First-principles data

When Te$_{7}$S$_{2}$ (C2, no. 5) (temperature: 300, bands: hse06, carriers: electrons, doping: 19) is calculated with AMSET without the carriers' screening of phonons (r2SCAN's bands fitted to HSE06's, with spin-orbit coupling), the mobility of electrons at 300 K by AMSET is 128 cm²/(V s), the mobility of electrons at 300 K by AMSET along the second-best axis is 120 cm²/(V s), the share of polar phonons in the pure crystal's scattering of electrons at 300 K is 78 %, the rate at which polar phonons scatter electrons in the pure crystal at 300 K is 24.5 per ps, the mobility with 10¹⁹ electrons per cm³ at 300 K by AMSET is 102 cm²/(V s) and the conductivity with 10¹⁹ electrons per cm³ at 300 K by AMSET is 163 S/cm. When TlScSe$_{2}$ (P6$_{3}$/mmc, no. 194) (temperature: 300, bands: hse06, carriers: electrons, doping: 19) is calculated with AMSET without the carriers' screening of phonons (r2SCAN's bands fitted to HSE06's, with spin-orbit coupling), the mobility of electrons at 300 K by AMSET is 21 cm²/(V s), the mobility of electrons at 300 K by AMSET along the second-best axis is 24 cm²/(V s), the share of polar phonons in the pure crystal's scattering of electrons at 300 K is 98 %, the rate at which polar phonons scatter electrons in the pure crystal at 300 K is 118.1 per ps, the mobility with 10¹⁹ electrons per cm³ at 300 K by AMSET is 18 cm²/(V s) and the conductivity with 10¹⁹ electrons per cm³ at 300 K by AMSET is 28 S/cm. We ran AMSET in r2SCAN with spin-orbit coupling on In$_{3}$O$_{3}$(BO$_{3}$) (P6$_{3}$/m, no. 176) (temperature: 300, carriers: electrons, doping: 19) and found that its mobility of electrons at 300 K by AMSET is 78 cm²/(V s), its Seebeck coefficient with 10¹⁹ electrons per cm³ at 300 K by AMSET is -134 μV/K and its peak power factor with electrons at 300 K by AMSET is 3.2 μW/(cm K²). We ran AMSET without the carriers' screening of phonons (r2SCAN's bands fitted to HSE06's, with spin-orbit coupling) on Ba$_{2}$ZnN$_{2}$ (I4/mmm, no. 139) and found that its mobility of electrons at 300 K by AMSET is 19 cm²/(V s), its peak power factor with electrons at 300 K by AMSET is 3.5 μW/(cm K²), its Seebeck coefficient with 10¹⁹ electrons per cm³ at 300 K by AMSET is -279 μV/K, its peak figure of merit with electrons at 300 K for an assumed lattice is 0.09, its mobility of electrons at 300 K by AMSET along the second-best axis is 11 cm²/(V s) and its rate at which polar phonons scatter electrons in the pure crystal at 300 K is 139.1 per ps. We ran AMSET in r2SCAN on LiAlC (F$\bar{4}$3m, no. 216) (temperature: 300, carriers: electrons, doping: 19) and found that its mobility of electrons at 300 K by AMSET is 1004 cm²/(V s), its Seebeck coefficient with 10¹⁹ electrons per cm³ at 300 K by AMSET is -219 μV/K and its peak power factor with electrons at 300 K by AMSET is 27.7 μW/(cm K²). When Ag$_{2}$ZnGeTe$_{4}$ (I$\bar{4}$, no. 82) (temperature: 300, bands: hse06, carriers: electrons, doping: 19) is calculated with AMSET without the carriers' screening of phonons (r2SCAN's bands fitted to HSE06's, with spin-orbit coupling), the mobility of electrons at 300 K by AMSET is 1630 cm²/(V s), the mobility of electrons at 300 K by AMSET along the second-best axis is 1471 cm²/(V s), the share of polar phonons in the pure crystal's scattering of electrons at 300 K is 93 %, the rate at which polar phonons scatter electrons in the pure crystal at 300 K is 8.2 per ps, the mobility with 10¹⁹ electrons per cm³ at 300 K by AMSET is 379 cm²/(V s) and the conductivity with 10¹⁹ electrons per cm³ at 300 K by AMSET is 607 S/cm. When Sr$_{2}$CuBi (Fm$\bar{3}$m, no. 225) (temperature: 300, bands: hse06, carriers: electrons, doping: 19) is calculated with AMSET without the carriers' screening of phonons (r2SCAN's bands fitted to HSE06's, with spin-orbit coupling), the mobility of electrons at 300 K by AMSET is 915 cm²/(V s), the mobility of electrons at 300 K by AMSET along the second-best axis is 915 cm²/(V s), the share of polar phonons in the pure crystal's scattering of electrons at 300 K is 86 %, the rate at which polar phonons scatter electrons in the pure crystal at 300 K is 10.2 per ps, the mobility with 10¹⁹ electrons per cm³ at 300 K by AMSET is 666 cm²/(V s) and the conductivity with 10¹⁹ electrons per cm³ at 300 K by AMSET is 1068 S/cm. When α-Al2O3 (R-3c) (temperature: 300, bands: hse06, carriers: electrons, doping: 19) is calculated with AMSET (r2SCAN's bands fitted to HSE06's, with spin-orbit coupling), the mobility of electrons at 300 K by AMSET is 363 cm²/(V s), the mobility of electrons at 300 K by AMSET along the second-best axis is 370 cm²/(V s), the share of polar phonons in the pure crystal's scattering of electrons at 300 K is 81 %, the rate at which polar phonons scatter electrons in the pure crystal at 300 K is 10.1 per ps, the mobility with 10¹⁹ electrons per cm³ at 300 K by AMSET is 138 cm²/(V s) and the conductivity with 10¹⁹ electrons per cm³ at 300 K by AMSET is 220 S/cm. When it is measured, the electron mobility is 3 cm²/(V s) (trigonal). We ran AMSET without the carriers' screening of phonons (r2SCAN's bands fitted to HSE06's, with spin-orbit coupling) on TlBiTe2 (R3m) (temperature: 300, bands: hse06, carriers: electrons, doping: 19) and found that its mobility of electrons at 300 K by AMSET is 199 cm²/(V s), its mobility of electrons at 300 K by AMSET along the second-best axis is 193 cm²/(V s), its share of polar phonons in the pure crystal's scattering of electrons at 300 K is 94 %, its rate at which polar phonons scatter electrons in the pure crystal at 300 K is 44.6 per ps, its mobility with 10¹⁹ electrons per cm³ at 300 K by AMSET is 172 cm²/(V s) and its conductivity with 10¹⁹ electrons per cm³ at 300 K by AMSET is 275 S/cm. Measurements on TlBiTe2 (rhombohedral, R-3m) find an electron mobility of 64 cm²/(V s) (5e+19 carriers per cm³, 300 K, Hall mobility, highly degenerate). When KSb2Se4 (P-1) is calculated with AMSET without the carriers' screening of phonons (r2SCAN's bands fitted to HSE06's, with spin-orbit coupling), the mobility of electrons at 300 K by AMSET is 22 cm²/(V s), the peak power factor with electrons at 300 K by AMSET is 7.0 μW/(cm K²), the Seebeck coefficient with 10¹⁹ electrons per cm³ at 300 K by AMSET is -346 μV/K, the peak figure of merit with electrons at 300 K for an assumed lattice is 0.19, the mobility of electrons at 300 K by AMSET along the second-best axis is 9 cm²/(V s) and the rate at which polar phonons scatter electrons in the pure crystal at 300 K is 117.7 per ps. We ran AMSET without the carriers' screening of phonons (r2SCAN's bands fitted to HSE06's, with spin-orbit coupling) on Li$_{3}$Zr$_{3}$TiNi$_{4}$In$_{3}$Pb (R3m, no. 160) (temperature: 300, bands: hse06, carriers: electrons, doping: 19) and found that its mobility of electrons at 300 K by AMSET is 126 cm²/(V s), its mobility of electrons at 300 K by AMSET along the second-best axis is 143 cm²/(V s), its share of polar phonons in the pure crystal's scattering of electrons at 300 K is 96 %, its rate at which polar phonons scatter electrons in the pure crystal at 300 K is 16.9 per ps, its mobility with 10¹⁹ electrons per cm³ at 300 K by AMSET is 85 cm²/(V s) and its conductivity with 10¹⁹ electrons per cm³ at 300 K by AMSET is 136 S/cm. When La$_{3}$Cu$_{3}$Sb$_{4}$ (I$\bar{4}$3d, no. 220) (temperature: 300, bands: hse06, carriers: electrons, doping: 19) is calculated with AMSET without the carriers' screening of phonons (r2SCAN's bands fitted to HSE06's, with spin-orbit coupling), the mobility of electrons at 300 K by AMSET is 587 cm²/(V s), the mobility of electrons at 300 K by AMSET along the second-best axis is 587 cm²/(V s), the share of polar phonons in the pure crystal's scattering of electrons at 300 K is 97 %, the rate at which polar phonons scatter electrons in the pure crystal at 300 K is 11.6 per ps, the mobility with 10¹⁹ electrons per cm³ at 300 K by AMSET is 405 cm²/(V s) and the conductivity with 10¹⁹ electrons per cm³ at 300 K by AMSET is 649 S/cm.